Br6CsRuTl (space group I-4m2, No. 119) / N12 / net spin moment: 0.22 μB per atom
Nb3Co2Rh (space group Cm) / DFT (PBEsol) / mean atomic volume: 14.2 Å³/atom
Ga3MnY2Zn4 (space group P-4m2, No. 115) / DFT (PBEsol) / N(E) within ~0.2 eV of EF: 0.477 states/eV per atom / degree of spin polarisation around EF: -15.05 % / isotropic shear modulus μ (Hill approximation): 44.00 GPa / Hill Young's modulus EH: 113.0 GPa / C11: 128.7 GPa / C12: 57.54 GPa
MnPPd5 (space group P4/mmm, No. 123) / DFT (PBEsol) / E_form: -0.43 eV atom⁻¹
C15 Cr2Nb (space group Fd-3m, No. 227), uniaxial strain ∥ [110]: +1% / DFT-LDA / N(E) within ~0.2 eV of EF: 1.227 states/eV per atom
Hf3NiRh2 (space group P4/mmm, No. 123) / HSE06 hybrid DFT / N(E) within ~0.2 eV of EF: 0.494 states/eV per atom
As2BaMnO2SrZn2 (space group I4mm, No. 107) / BEEF-vdW / net spin moment: 0.54 μB per atom
C18H4Cl4As4S4 (space group P-1) / r2SCAN+D3(BJ) / mean atomic volume: 15.9 Å³/atom
Al3In4N6Sb (space group R3m, No. 160) / PET-OMAD-S (machine-learned potential) / E_form: -0.32 eV atom⁻¹
Ag2As4Cd2LaSc (space group P3m1, No. 156), cell parameters taken from LaScAg2Cd2P4 / DFT (PBEsol) / calculated VBM–CBM gap: 0.21 eV
CdIn4La4Mg4Zn3 (space group P-43m, No. 215) / r2SCAN+SOC / mean atomic volume: 25.0 Å³/atom
Pb2SSe2Zn (space group Cmc2_1, No. 36) / HSE06 hybrid DFT / calculated VBM–CBM gap: 1.80 eV
C12H9NOS2 (space group P2_1/c, No. 14), at 2 GPa / HSE06+D3(BJ) / calculated smallest valence-to-conduction band gap at the same k-point: 3.338 eV / hole eff. mass (directional harmonic avg.): 1.399 m_e
PdSi (space group P6_3/mmc, No. 194), at 3 GPa / DFT (PBEsol) / calculated VBM–CBM gap: 0.00 eV; vs experiment: PdSi (B31, Pnma) at ambient pressure: band gap 0 eV (a metal, no gap)
C3H2F6O4S2 (space group P2_1, No. 4), at 4 GPa / PBEsol+D3(BJ) (remark: doubtful) / me*: 4.57 m_e
Cu2Se5Sr2Zr (space group C2/m, No. 12), uniaxial strain ∥ [010]: +3% / DFT (PBEsol) (remark: doubtful: the gap is so narrow that the bands may be crossed or inverted) / calculated smallest valence-to-conduction band gap at the same k-point: 0.233 eV
BeRbSb (space group P6_3/mmc, No. 194) / mBEEF / me*: 0.40 m_e
HfS4Sn (space group C2/m, No. 12), (100) plane strained biaxially by +3%, remaining dimensions unchanged / HSE06+D3 / calculated smallest valence-to-conduction band gap at the same k-point: 1.369 eV / elastic strain energy: 19.09 meV per atom / average in-plane normal stress (+ tensile, − compressive): 4.211 GPa
Mg2Y3 (space group P4/mmm), at 6 GPa / r2SCAN meta-GGA / lattice parameter along the a axis: 3.631 angstrom / unit-cell parameter c: 19.49 angstrom / calculated density: 4.077 g/cc / avg. NN distance rNN: 3.197 angstrom
Cu4IrTi (space group F-43m, No. 216), under biaxial strain of -1.2% in the (001) plane / HISS / mean atomic volume: 12.3 Å³/atom
C6H4Br2O2S (space group Pc) / rVV10 / mean atomic volume: 13.3 Å³/atom
Cu4GaY5 (space group P4/mmm, No. 123), +2.4% axial strain along [001] at fixed cross-section / r2SCAN meta-GGA / N(E) within ~0.2 eV of EF: 0.603 states/eV per atom / tension-positive uniaxial stress: 2.898 GPa
Ga2Al2AsSb3 (space group Pmm2), Pm order / DFT-LDA (remark: doubtful: it includes the strain energy of another functional's geometry) / ΔE relative to the Pmm2 configuration: 0.910 meV per atom
AlLa2 (space group Pnma, No. 62), cell parameters taken from La2Pt / DFT (PBEsol) / N(E) within ~0.4 eV of EF: 1.057 states/eV per atom